DFT results

compound; functional; remark; result
film of cubic InAs(110) on tetragonal InGaSb₂(100) [zincblende (110)]; r2SCAN+rVV10; not checked against measurements; "valence band discontinuity ΔEv (positive if higher in InAs) -0.67 eV; conduction band discontinuity ΔEc (positive if higher in InAs) -0.50 eV"
F-terminated diamond(001) covered by WSi₂; r2SCAN with HSE06 band edges; this method failed its lab check; "electron barrier height 1.63 eV; hole barrier height 3.67 eV"
P63/mmc Zn(0001) on P63/mmc Na3Sb(0001); r2SCAN+rVV10; -; "shortest nearest-neighbour distance across the interface 2.87 Å; interface dipole barrier 1.94 eV"
Hg₀.₀₆₂₅Cd₀.₅Mg₀.₄₃₇₅S₀.₁₂₅Se₀.₇₅Te₀.₁₂₅/In₀.₀₆₂₅Ga₀.₉₃₇₅As₀.₆₈₇₅Sb₀.₃₁₂₅ heterojunction on GaAs₀.₃₇₅Sb₀.₆₂₅(110); HSE06 + spin-orbit coupling; this method failed a lab check: barrier for electrons; conduction band discontinuity ΔEc (positive if higher in In₀.₀₆₂₅Ga₀.₉₃₇₅As₀.₆₈₇₅Sb₀.₃₁₂₅) -0.187 eV
Ni(111)/TaN(101̄1) (ε-TaN structure) stack; r2SCAN+rVV10; -; "work of separation W_sep 3.62 J/m2; work of adhesion Wad (at most 2γ_metal) 3.62 J/m2; equilibrium contact angle 62 degrees; interface spacing 1.49 Å"
GaAs(001) covered by TaRu; r2SCAN with HSE06 band edges; this method failed its lab check; "electron barrier height 0.69 eV; hole barrier height 0.54 eV"
film of cubic Gd₂O₃(110) on cubic RbCaF₃(110); r2SCAN+rVV10 with HSE06 band edges; 4f levels left out; "valence band discontinuity ΔEv (positive if higher in Gd₂O₃) 2.76 eV; conduction band discontinuity ΔEc (positive if higher in Gd₂O₃) -0.56 eV"
W₀.₂₅Mo₀.₇₅Te₂/PtSTe heterobilayer; r2SCAN+rVV10 with HSE06 band edges; this method failed a lab check: barrier for holes; valence band discontinuity ΔEv (positive if higher in PtSTe) 0.079 eV
hexagonal ZnS(101̄0) [4H polytype]/tetragonal BaSe₃(100) stack; r2SCAN+rVV10; -; "work of separation W_sep 0.45 J/m2; shortest nearest-neighbour distance across the interface 2.48 Å; interface dipole barrier 0.17 eV"
Ti(0001) on SrO(110) (rock salt structure); r2SCAN+rVV10; -; interface spacing 2.09 Å
Pm-3m LaAlO3(110) on Fm-3m NbN(100); r2SCAN+rVV10; this method missed its lab check; total (electronic + ionic) out-of-plane dielectric constant of the film 29.6
Al₃Sc(111)/Sc-terminated ScB₂(0001) (aluminium diboride type) stack; r2SCAN+rVV10; -; "work of separation W_sep 2.71 J/m2; work of adhesion Wad (at most 2γ_metal) 2.71 J/m2; equilibrium contact angle 36 degrees; interface spacing 2.62 Å"
InP(110) covered by LaSe; r²SCAN; -; specific interfacial energy 0.27 J/m2
IrRu on amorphous HfO2; r2SCAN with HSE06 band edges; "a learned potential made the glass; doubtful"; hole barrier height 3.40 eV
film of orthorhombic PtGeSe(010) on monoclinic Ga₂O₃(100); r2SCAN+rVV10 with HSE06 band edges; -; "valence band discontinuity ΔEv (positive if higher in PtGeSe) 1.83 eV; conduction band discontinuity ΔEc (positive if higher in PtGeSe) -1.44 eV"
hexagonal NbSe₂(0001) on top of SiO₂(001) [P4₁2₁2]; r2SCAN+rVV10 with HSE06 band edges; this method failed a lab check: a barrier's change between two metals on one substrate; "electron barrier height 3.47 eV; hole barrier height 4.09 eV"